First-principles data

A surface Ti atom (bonded to 5 N, and to Cl of the adsorbate; 0.1 Å below the adsorbate-free surface's top heavy atom; one of 3 alike) beside the adsorbed product of the step AlCl3 → AlCl2* + Cl* on bare (100) face of TiN (areal coverage of 0.86 per square nanometer) was studied in r²SCAN on r²SCAN+rVV10 geometries (remark: the product may have lower forms), where its Bader charge of Ti (ground state) equals 1.85 e, its Bader charge of Ti (with the core hole, counting its charge) equals 1.48 e and its range of the initial-state Ti 2p3/2 shifts over the like atoms (highest less lowest) equals 0.35 eV.
Within ωB97M-V/C-PCM//B3LYP-D4, Si nitride Si-N bond cleavage by HF₂⁻ (SiF₃-NHSiH₃ cluster, aqueous phase) (associative attack at 1 molar etchant, with 4 more water molecules included explicitly) (remark: this method missed its lab check) is found to have a Gibbs energy of the reactant complex relative to the separated reactants (25 °C) of 27.1 kJ/mol, a Gibbs energy of the first intermediate relative to the separated reactants (adduct, 25 °C) of -19.7 kJ/mol, a Gibbs energy of the second intermediate relative to the separated reactants (adduct, 25 °C) of -2.3 kJ/mol, a Gibbs energy of the third intermediate relative to the separated reactants (adduct, 25 °C) of -53.4 kJ/mol, a Gibbs energy of the fourth transition state relative to the separated reactants (Si-N breaks and H transfer, 25 °C) of -31.4 kJ/mol and a Gibbs energy of the product complex relative to the separated reactants (25 °C) of -69.9 kJ/mol.
Ca/Nb co-substituted wurtzite GaN with cation-site fractions of 8.33% Ca and 4.17% Nb (zero stress, one Ga₄₂Ca₄Nb₂N₄₈ special quasirandom structure (SQS)) was studied in GGA-PBEsol (remark: not checked against measurements), where its electromechanical coupling kt² equals 2.9 %.
Within PBE0-D3(BJ)//ωB97X-D3(BJ), gaseous AlMe2(iPr-amd) (name: (N,N'-diisopropylacetamidinato)dimethylaluminium) (remark: not checked against measurements; the ion is at best metastable; a dipole-bound anion wouldn't show in this basis) is found to have an adiabatic electron affinity of -0.59 eV.
A Si atom (in C6H18BiClSbSi2; bonded to 3 C and Sb; one of 2 alike) of the adsorbed product of the step O-BiCl2* + Sb(SiMe3)3 → O-BiCl(Sb(SiMe3)2)* + SiMe3Cl (earlier: BiCl3 binds at O-H and loses Cl as HCl) on (101) face of alpha-cristobalite SiO₂ carrying 4.9 hydroxyls per square nanometre as single silanols (areal coverage of 0.61 per square nanometer) was studied in PBEsol ΔSCF on r²SCAN+rVV10 geometries (remark: not checked against measurements; the product may have lower forms; less sure, as electrons probably drifted into a level that the hole pulls down), where its core-level Si 2p3/2 binding-energy shift (relative to Si bonded to 3 C and Sb in gaseous Sb(SiMe3)3) equals 0.05 eV.
The etch step (*Ge)2(*GeH)Ge• + CHF3(g) → (*Ge)2(*GeH)GeF + CHF2(g) (the dangling bond taking F from CHF3) on Ge(100)-(2×1), with one H on each dimer atom (1.28 nm² cell) was studied in r²SCAN+rVV10 (remark: its k-points omit Γ, so the gap may be too wide), where its lowest unoccupied level of the slab (after the step, with any gaseous product gone, relative to vacuum) equals -3.83 eV.
Within r²SCAN, B on Ga's site next to a vacancy of As in zinc-blende GaAs (F-43m) (net spin 0 μB at charge +3 and 1 μB at charge +2) (remark: one charge is never the lowest (negative U); such energies were too low in their lab check) is found to have a vertical emission energy if radiative (electron capture at charge +3) of 0.71 eV and a vertical photoionization energy (hole release from charge +3) of 0.25 eV.
Within ωB97M-V/SMD//B3LYP-D4, HF-induced Ge-H bond rupture in the GeH(SiH₃)₂-H cluster of SiGe, with H₃O⁺, in water (reactants plus 3 explicit H2O, preformed etchant complex conc. 1 M, direct non-adduct route) (remark: this method missed its lab check) is found to have an electronic energy of the reactant complex relative to the separated reactants of -20.2 kJ/mol, an electronic energy of the transition state relative to the separated reactants (Ge-F forms, Ge-H breaks and 3 H transfers) of 88.7 kJ/mol and an electronic energy of the product complex relative to the separated reactants of -19.7 kJ/mol.
Within HSE, Li on Al's site in α-Al2O3 (R-3c) (net spin 1 μB at charge -1 and 0 μB at charge -2) (remark: the carrier changes its orbital on the way; such barriers missed their lab check, and real ones can be far lower) is found to have a Marcus capture barrier (hole capture at charge -2) of 0.01 eV.
Within CCSD(T)//ωB97X-D3(BJ), the exchange reaction ReF₆(g) + AlH(CH₃)₂(g) → ReHF₅(g) + Al(CH₃)₂F(g) (remark: not checked against measurements; strong spin-orbit coupling is left out) is found to have a reaction enthalpy at 298 K of -124.8 kJ/mol.
Within LAK on r²SCAN geometries, an In atom (with a share of the trapped electrons; neighbours O at 2.12, 2.19 and 2.29 Å; nearest metal Zn at 2.90 Å; 3.8 Å from the defect) at interstitial H (charge -1; as a hydroxyl; nearest metals Zn at 2.3 Å, Zn at 2.5 Å, In at 2.8 Å, Zn at 3.3 Å and In at 3.3 Å) in a-In-Zn-O (cation ratio In:Zn = 1:1) (remark: such values missed their lab check, which had only other elements; a learned potential made the glass; it may ionize in a larger cell; metals trap two of the electrons, and in HSE06 such forms are almost never as stable as charge +1) is found to have a quadrupole coupling C_Q of ¹¹⁵In of 240 MHz and a field-gradient asymmetry η of 0.77.
Within GGA-PBEsol, hexagonal palladium silicide (Pd₂Si) (P6̄2m, hexagonal) (Fe₂P-type, uniaxial tension along [101̄0], other stress components relaxed) (remark: past the first instability in r2SCAN) is found to have a true tensile stress (at 50% tensile strain) of 18.5 GPa, a true tensile stress (at 52.5% tensile strain) of 18.7 GPa, a true tensile stress (at 53.8% tensile strain) of 18.7 GPa and a true tensile stress (at 55% tensile strain) of 14.4 GPa.